DFT results

## In2PAs in P-4m2, +2.25% [001]/[100] shear strain
GFN1-xTB (tight binding) results
remark: without LO-TO splitting
maximum zone-center phonon frequency (no LO-TO splitting): 329 cm-1

## Al5PAs4 in R3m, +0.5% biaxial strain in the (0001) plane
PBEsol results
remark: without LO-TO splitting
maximum zone-center phonon frequency (no LO-TO splitting): 432 cm-1